WC [No. 129] by MN15-L => mean density of states in a window of roughly ±0.2 eV centred on EF 0.463 states/eV per atom, Fermi velocity averaged over the Fermi surface 7.422 10⁵ m/s